Calculated properties

PdNiTi2 [Pm] was studied in DFT-r2SCAN, where its mean Bader basin volume (Ti) equals 10.6 Å³, its mean Bader basin volume (Ni) equals 16.9 Å³ and its mean Bader basin volume (Pd) equals 19.9 Å³. Sn4PtPd [P4/mmm] was studied in DFT-r2SCAN, where its elastic constant (C11) equals 134 GPa, its elastic constant (C12) equals 83.0 GPa, its elastic constant (C13) equals 79.2 GPa, its elastic constant (C33) equals 137 GPa, its elastic constant (C44) equals 25.6 GPa and its elastic constant (C66) equals 28.5 GPa. Within r²SCAN+U, K2TiF5 [Pnma] is found to have a site moments (Ti) of 0.70 μB. Pd5Ni [R32] was studied in DFT-r2SCAN, where its net moment equals 0.5 μB per atom. Ca2YMg2 [Cmmm] was studied in DFT-r2SCAN, where its wavelength (dip in reflectance) equals 460 nm and its reflectance (dip in reflectance) equals 45 %. GaRh3Mg3 [Cmmm] was studied in DFT-r2SCAN, where its interband ε2 (0.5 eV) equals 39, its interband ε2 (0.75 eV) equals 26, its interband ε2 (1 eV) equals 16, its interband ε2 (1.25 eV) equals 16, its interband ε2 (1.5 eV) equals 18 and its interband ε2 (2 eV) equals 16. In3MgLa4 [I4/mmm] was studied in DFT-r2SCAN, where its energy of formation equals -0.5 eV per atom. Within DFT-r2SCAN, USc2Mg3N6 [C2/m] is found to have a mean Bader basin volume (Mg) of 5.0 Å³, a mean Bader basin volume (Sc) of 8.6 Å³, a mean Bader basin volume (U) of 14.3 Å³ and a mean Bader basin volume (N) of 15.3 Å³. CrZrF6 [I4/mmm] was studied in r²SCAN+U, where its electron density of states mass equals 11 m_e, its effective density of conduction states at 300 K equals 9.4e+20 per cm³, its distance to the next conduction band of its spin equals 0.29 eV, its hole mass equals 31 m_e, its hole density of states mass equals 15 m_e and its effective density of valence states at 300 K equals 1.4e+21 per cm³. ordered NbW1.5Mo1.5 [Immm] was studied in DFT-r2SCAN, where its reflectance (450 nm) equals 57 %, its reflectance (550 nm) equals 56 %, its reflectance (633 nm) equals 59 % and its reflectance (650 nm) equals 60 %. Cs2Sc2TeSe3 [P3m1] was studied in r²SCAN+rVV10, where its distance to the next valence band equals 0.00 eV. Within DFT-r2SCAN, Ag2Sr3 [P4/mbm] is found to have a field gradient Vzz (Ag) of -4.04 ×10²¹ V/m² and a field gradient's asymmetry (Ag) of 0.14.